{"formula": "Mn2OICl", "sg": "#107", "xc": "r2SCAN", "density [g/cm³]": 4.20, "energy above competing phases [meV/atom]": 93, "cohesive energy [eV/atom]": 3.77}
{"formula": "FeNiB2", "sg": "#31", "xc": "r2SCAN", "density [g/cm³]": 7.08, "cohesive energy [eV/atom]": 5.66, "states at Fermi level [per eV per atom]": 0.33}
{"formula": "dicalcium ferrite (Ca2Fe2O5)", "sg": "#121", "xc": "r²SCAN+U+rVV10", "largest altermagnetic splitting [eV]": 0.56, "mean altermagnetic splitting [eV]": 0.116, "lead of the best altermagnetic order over the best other [meV per magnetic atom]": 35.5}
{"formula": "Ra2NdFeO5", "sg": "Ima2", "xc": "r²SCAN+U", "mass that the first step gives off as O2 [%]": 3.3}
{"formula": "Th3P4-type Ti3N4", "sg": "I-43d", "xc": "PBE", "volume [Å³/atom]": 9.2}
{"formula": "LaNi12Be", "sg": "#226", "xc": "r²SCAN+rVV10", "remark": "the magnetic order is undecided", "magnetic moment [μB/atom]": 0.51}
{"formula": "CsRbMg2Bi2", "sg": "P4mm", "xc": "r²SCAN+rVV10", "magnetic moment [μB/atom]": 0.00}
{"formula": "Mg2AlSi2N5", "sg": "#9", "case": "non-spin-polarized", "xc": "r2SCAN", "formation energy [eV/atom]": -1.37}